Calculated properties

Within transition-state theory on HSE06-D3(BJ)//r2SCAN+rVV10 with a CCSD(T) cluster correction, the etch step (*Ge)3GeH + HCl(g) → (*Ge)3GeCl + H2(g) (HCl replacing H) on Ge(111) with a monolayer of H (one on each outermost Ge atom) (cell area 1.25 nm²) (remark: r2SCAN+rVV10 missed its lab check on barriers) is found to have a log₁₀ of the barrier-crossing rate (s⁻¹ per free site) from the gas phase at 25 °C and 1 Torr of -20.0, a log₁₀ of the barrier-crossing rate (s⁻¹ per free site) from the gas phase at 250 °C and 1 Torr of -9.7, a log₁₀ of the barrier-crossing rate (s⁻¹ per free site) from the gas phase at 600 °C and 1 Torr of -4.1 and a log10 of the rate constant in s⁻¹ for reaction from the adsorbed state at 25 °C of -13.1.
Within transition-state theory on rev-vdW-DF2//r2SCAN+rVV10, the reaction SiH2Cl2(g) → SiHCl2* + H* (dissociative adsorption; SiHCl2 goes to the Ge atom and H to the Si atom) at two bonded surface atoms (bare Si and bare Ge) on otherwise H-covered Si(110) (1.25 nm² cell) (remark: r2SCAN+rVV10 missed its lab check on barriers) is found to have a log10 r (r in s⁻¹ per free site), from the gas phase at 1 Torr and 400 °C of -0.1, a log10 r (r in s⁻¹ per free site), from the gas phase at 1 Torr and 600 °C of 0.2, a log10 r (r in s⁻¹ per free site), from the gas phase at 1 Torr and 800 °C of 0.4, a log10 r (r in s⁻¹ per free site), from the gas phase at 1 Torr and 1000 °C of 0.6, a log10 of the rate constant in s⁻¹ from the adsorbed state at 400 °C of 8.4 and a log10 of the rate constant in s⁻¹ from the adsorbed state at 600 °C of 9.1.
The etch step (*N)2(*NH)SiF + CHF3(g) → (*N)2SiF2···*NH(CHF2) (CHF3 adding across the Si-N back bond (to *NH)) on F/NH-terminated β-Si3N4(0001) (6.0 F/nm², 6.0 NH/nm²) (cell area 1.50 nm²) was studied in transition-state theory on HSE06-D3(BJ)//r2SCAN+rVV10 with a ωB97M-V cluster correction (remark: r2SCAN+rVV10 missed its lab check on barriers), where its log₁₀ of the barrier-crossing rate (s⁻¹ per free site) from the gas phase at 25 °C and 1 Torr equals -64.2, its log₁₀ of the barrier-crossing rate (s⁻¹ per free site) from the gas phase at 250 °C and 1 Torr equals -36.6, its log₁₀ of the barrier-crossing rate (s⁻¹ per free site) from the gas phase at 600 °C and 1 Torr equals -21.7, its log10 of the rate constant in s⁻¹ for reaction from the adsorbed state at 25 °C equals -56.5 and its log10 of the rate constant in s⁻¹ for reaction from the adsorbed state at 250 °C equals -27.7.
Within transition-state theory on r2SCAN+rVV10, the reaction GeH4(g) → GeH3* + H* (dissociative adsorption) at the two atoms of one dimer (bare Si and bare Si) on 2×1-reconstructed clean Si(001) surface at −3.0% biaxial in-plane strain (2.22 nm² supercell) (remark: this method missed its lab check on barriers) is found to have a log10 r (r in s⁻¹ per free site), from the gas phase at 1 Torr and 400 °C of 2.9, a log10 r (r in s⁻¹ per free site), from the gas phase at 1 Torr and 600 °C of 3.0, a log10 r (r in s⁻¹ per free site), from the gas phase at 1 Torr and 800 °C of 3.0, a log10 r (r in s⁻¹ per free site), from the gas phase at 1 Torr and 1000 °C of 3.1, a log10 of the rate constant in s⁻¹ from the adsorbed state at 400 °C of 9.3 and a log10 of the rate constant in s⁻¹ from the adsorbed state at 600 °C of 9.9.